InBNSb (P3m1), biaxial ε∥ = +1.2%, (0001) plane
functional: PET-MAD-S 1.6 (machine-learned potential)
energy relative to the unstrained cell: 3.477 meV/atom
mean in-plane stress, positive in tension: 2.612 GPa

VSnSe4 (P-3m1)
functional: PBE+D3(BJ)
volume: 22 Å³/atom